Calculated properties

[r²SCAN+rVV10] NbTaK2O4 (Pmma): ΔHf = -2.38 eV/atom
[HSE06] TaSrNaSiO6 (F-43m): average volume per atom = 10.7 A^3/atom